DFT results

Compound  Symmetry  Case  Theory  Remark  V/N [Å^3/atom]
tetragonal Al₃Cr  I4/mmm, tetragonal  -  AM05  not the ground state  14.0
orthorhombic SeTe₂  Cmcm, orthorhombic  -  r²SCAN+D3(BJ)  -  31.3
orthorhombic BaMg  Cmcm, orthorhombic  -  DFT (PBEsol)  -  40.2
Ga4Se2Te3S  P1  -  BEEF-vdW  -  29.7
orthorhombic AsLaP₄Sc₄  Imm2, orthorhombic  -  SevenNet-l3i5 (machine-learned potential)  -  20.9
PbCdSn2Te4  P2/m  -1.6% uniaxial strain along [001]  HSE06 hybrid DFT  -  31.5
tetragonal Al₂Cu₄HfZn  P4/mmm, tetragonal  -  HSE06 hybrid DFT  -  14.2
Li4ZnN2  R-3m  -  r²SCAN+D3(BJ)  -  10.1
monoclinic C₂Ta₂TiW  Pm, monoclinic  -  r2SCAN meta-GGA  -  13.2
tetragonal BrCl₃Sr₂  P-4m2, tetragonal  -  r2SCAN meta-GGA  -  29.9
cubic H₆LaNaRu  F-43m, cubic  -  TM  -  10.5
tetragonal Cd₂SiSnSr  I4mm, tetragonal  -  PET-OMAD-S (machine-learned potential)  -  24.4